First-principles data

We ran GFN1-xTB (tight binding) on ordered In₀.₅Ga₀.₂₅Al₀.₂₅N (P3m1) (P3m1 atomic arrangement with 40% mixed pairs) and found that its total energy with respect to the P3m1 configuration with 20% unlike-atom pairs is -20.07 meV per atom. When ordered Mg₀.₅Cd₀.₂₅Zn₀.₂₅O (P3m1) (P3m1 atomic arrangement with 40% mixed pairs) is calculated with PBE, the total energy with respect to the P3m1 configuration with 20% unlike-atom pairs is -0.540 meV per atom. We ran PBEsol on ordered ZnS₀.₅Se₀.₂₅Te₀.₂₅ (P3m1) (P3m1 atomic arrangement with 40% mixed pairs) (remark: doubtful: it includes the strain energy of another functional's geometry) and found that its total energy with respect to the P3m1 configuration with 20% unlike-atom pairs is 0.872 meV per atom. When MgCdZn2S4 (P3m1) (P3m1 order with 40% unlike pairs) is calculated with WC (remark: doubtful: it includes the strain energy of another functional's geometry), the total energy with respect to the P3m1 configuration with 20% unlike-atom pairs is 3.362 meV per atom.